Ni₉Ge₂Si in P4/mmm
functional: r²SCAN
free-carrier plasma energy without interband screening: 1.94 eV
smallest principal Drude plasma energy ħω_p: 1.83 eV
lowest plasmon excitation energy: 19.06 eV
quasi-static Q_LSPR (−ε_1/ε_2) at 633 nm: 0.51
solar absorptivity of the opaque material: 33 %
visible light transmission (VLT) through a 10 nm film: 18 %

Y6Bi2TeSe3 in C2/m
functional: r2SCAN+rVV10
free-carrier plasma energy without interband screening: 3.21 eV
smallest principal Drude plasma energy ħω_p: 2.76 eV
lowest plasmon excitation energy: 15.57 eV
solar absorptivity of the opaque material: 56 %
visible light transmission (VLT) through a 10 nm film: 53 %
hyperbolic bandwidth: 0.30 eV

NiPt₃ in R3̄m
functional: r²SCAN
free-carrier plasma energy without interband screening: 7.15 eV
smallest principal Drude plasma energy ħω_p: 4.45 eV
quasi-static Q_LSPR (−ε_1/ε_2) at 633 nm: 0.75
solar absorptivity of the opaque material: 24 %
visible light transmission (VLT) through a 10 nm film: 19 %
hyperbolic bandwidth: 0.00 eV

SrAg2BiSb in P4/nmm
functional: r2SCAN+rVV10
free-carrier plasma energy without interband screening: 4.34 eV
smallest principal Drude plasma energy ħω_p: 1.22 eV
lowest plasmon excitation energy: 11.57 eV
solar absorptivity of the opaque material: 49 %
visible light transmission (VLT) through a 10 nm film: 30 %
hyperbolic bandwidth: 0.65 eV

Cr2CoIr in P4/mmm
functional: r²SCAN
free-carrier plasma energy without interband screening: 5.51 eV
lowest plasmon excitation energy: 11.80 eV
solar absorptivity of the opaque material: 37 %
visible light transmission (VLT) through a 10 nm film: 12 %
mean interband ε″ (800–2500 nm): 41

MgRu₂Si₂ in P4/mbm
functional: r²SCAN
free-carrier plasma energy without interband screening: 4.63 eV
smallest principal Drude plasma energy ħω_p: 4.53 eV
lowest plasmon excitation energy: 21.11 eV
solar absorptivity of the opaque material: 45 %
visible light transmission (VLT) through a 10 nm film: 34 %
hyperbolic bandwidth: 0.00 eV

PdCuAuGa in Pmmm
functional: r²SCAN
free-carrier plasma energy without interband screening: 6.88 eV
smallest principal Drude plasma energy ħω_p: 6.44 eV
quasi-static Q_LSPR (−ε_1/ε_2) at 633 nm: 0.33
solar absorptivity of the opaque material: 34 %
visible light transmission (VLT) through a 10 nm film: 30 %
hyperbolic bandwidth: 0.00 eV

Ge₂Se₃ in R3̄m
functional: r2SCAN+rVV10
free-carrier plasma energy without interband screening: 3.82 eV
smallest principal Drude plasma energy ħω_p: 2.77 eV
lowest plasmon excitation energy: 1.36 eV
width of the transparency window above the plasmon: 0.00 eV
solar absorptivity of the opaque material: 56 %
visible light transmission (VLT) through a 10 nm film: 35 %

YRh₃Zn₂ in P6/mmm
functional: r²SCAN
free-carrier plasma energy without interband screening: 4.55 eV
smallest principal Drude plasma energy ħω_p: 3.76 eV
lowest plasmon excitation energy: 7.62 eV
quasi-static Q_LSPR (−ε_1/ε_2) at 633 nm: 0.70
solar absorptivity of the opaque material: 33 %
visible light transmission (VLT) through a 10 nm film: 29 %

SnSb₂Te₃ in P3̄m1
functional: r2SCAN+rVV10
free-carrier plasma energy without interband screening: 2.88 eV
smallest principal Drude plasma energy ħω_p: 2.47 eV
lowest plasmon excitation energy: 16.05 eV
solar absorptivity of the opaque material: 40 %
visible light transmission (VLT) through a 10 nm film: 10 %
hyperbolic bandwidth: 0.00 eV

Ag₄GaAl₃ in C2/m
functional: r²SCAN
free-carrier plasma energy without interband screening: 7.57 eV
smallest principal Drude plasma energy ħω_p: 6.47 eV
lowest plasmon excitation energy: 12.41 eV
quasi-static Q_LSPR (−ε_1/ε_2) at 633 nm: 0.94
solar absorptivity of the opaque material: 20 %
visible light transmission (VLT) through a 10 nm film: 21 %

Th₂Cu in I4/mcm
functional: r²SCAN
free-carrier plasma energy without interband screening: 4.24 eV
smallest principal Drude plasma energy ħω_p: 3.82 eV
lowest plasmon excitation energy: 13.39 eV
quasi-static Q_LSPR (−ε_1/ε_2) at 633 nm: 0.75
solar absorptivity of the opaque material: 24 %
visible light transmission (VLT) through a 10 nm film: 13 %